Formula & Space group & Case & Theory & Result \\
\hline
MnFeNi & I4mm & +1.5% biaxial strain in the (001) plane, other dimensions held & MEAM (force field) & elastic strain energy 5.434 meV per atom; average in-plane stress (σ$_{xx}$ + σ$_{yy}$)/2 (tensile > 0) 4.752 GPa \\
monoclinic AlAs$_{2}$Ga$_{3}$In$_{4}$P$_{6}$ & Pm & -2.4% biaxial strain in the (001) plane, other dimensions held & SevenNet-l3i5 (machine-learned potential) & elastic strain energy 12.52 meV per atom; average in-plane stress (σ$_{xx}$ + σ$_{yy}$)/2 (tensile > 0) -3.546 GPa \\
Al4P3Sb & R3m & +2% uniaxial strain along [0001], other dimensions held & PET-MAD-S 1.6+D3(BJ) (machine-learned potential) & elastic strain energy 3.918 meV per atom; stress along the uniaxial loading direction (positive for tension) 2.843 GPa \\
zinc-blende ZnS & F$\bar{4}$3m & -3.6% biaxial strain in the (001) plane, other dimensions held & PBE & elastic strain energy 29.42 meV per atom; average in-plane stress (σ$_{xx}$ + σ$_{yy}$)/2 (tensile > 0) -6.572 GPa \\
rhombohedral CdSe$_{2}$Zn & R3m & -1% biaxial strain in the (0001) plane & PBE+D3(BJ) & elastic strain energy 1.647 meV per atom; average in-plane stress (σ$_{xx}$ + σ$_{yy}$)/2 (tensile > 0) -0.971 GPa \\
Mo2S3Se & P3m1 & +2.4% uniaxial strain along [11-20] & PBE+D3(BJ) & elastic strain energy 5.970 meV per atom; stress along the uniaxial loading direction (positive for tension) 4.486 GPa \\
Ga2AlSb3 & P3m1 & +2% biaxial strain in the (10-10) plane & PET-MAD-S 1.6 (machine-learned potential) & elastic strain energy 7.811 meV per atom; average in-plane stress (σ$_{xx}$ + σ$_{yy}$)/2 (tensile > 0) 2.070 GPa \\
rhombohedral Al$_{4}$NiRhRu$_{2}$ & R$\bar{3}$m & -1% uniaxial strain along [0001] & PET-OMat-S (machine-learned potential) & elastic strain energy 1.223 meV per atom; stress along the uniaxial loading direction (positive for tension) -3.032 GPa \\